DFT results

Calculations on a Zn atom (with a share of the trapped electrons; neighbours O at 1.99, 2.00 and 2.02 Å; nearest metal Ga at 2.44 Å; 1.86 Å from the defect) at an O vacancy holding one H (charge -1; as H on metal; the missing O was bonded to 3 In and 1 Ga; nearest metals Ga at 1.5 Å, Zn at 1.9 Å, Ga at 2.2 Å, Zn at 3.2 Å and Ga at 3.3 Å) in amorphous-phase InGaZnO₄ with LAK ΔSCF on r2SCAN geometries (remark: not checked against measurements; a learned potential made the glass; metals trap two of the electrons, and in HSE06 such forms are almost never as stable as charge +1; without the cell's charged background, about 0.2 eV higher per unit of positive charge) yield a Zn 2p core-level shift (CLS) from the mean Zn binding energy in the pristine film of -0.51 eV.